Task: estimate the r²SCAN result for TlAlSi2Te6 (P1).
Answer: high-frequency dielectric constant ε_∞ (r2SCAN) 8.33

Task: estimate the r²SCAN result for β-aluminum titanate.
Answer: volume per atom 10.2 Å³ per atom

Q: What does r²SCAN give for HfFe2Ge2 (No. 139)?
A: The volumetric mass density is 9.54 g cm⁻³, the crystal binding energy relative to isolated atoms is 4.94 eV/atom and the N(E_F) is 0.28 per eV per atom.

Q: What does an independent-particle absorption spectrum with spin-orbit coupling (PBE, with HSE06's shift) give for PbLuO2F (No. 62) (gap: HSE06, wavelength: 589, thickness: 500)?
A: The absorption coefficient at 589 nm with SOC is 0.00 per μm.